Simulation summary

- HfZr12Zn3 [P4/mmm, No. 123]: r2SCAN meta-GGA bulk modulus 95 GPa
- CaTi2Rh3 [P4/mmm, No. 123]: r2SCAN meta-GGA bulk modulus 131 GPa
- Au4In3Sn3 [P3m1, No. 156]: r2SCAN meta-GGA bulk modulus 77 GPa
- ZrTiPd2Cu2Al2 [P-4m2]: r2SCAN meta-GGA bulk modulus 155 GPa
- Rb3NiF7 [P4/mbm, No. 127]: r2SCAN+U bulk modulus 31 GPa
- Ba4IrGa3 [Pmm2, No. 25]: r2SCAN meta-GGA bulk modulus 27 GPa
- Ca2Cu3AgGe4 [P-4m2, No. 115]: r2SCAN meta-GGA bulk modulus 83 GPa
- NaLa(SeO3)2 [P2_1/c, No. 14]: r2SCAN meta-GGA bulk modulus 55 GPa
- Ag6PdF12 [R-3, No. 148]: r2SCAN meta-GGA bulk modulus 66 GPa
- Mg2Pd6B [Fm-3m]: r2SCAN meta-GGA bulk modulus 152 GPa
- PdV2S4 [P-1, No. 2]: r2SCAN meta-GGA bulk modulus 67 GPa
- CaZn2(PO4)2 [P-1]: r2SCAN meta-GGA bulk modulus 68 GPa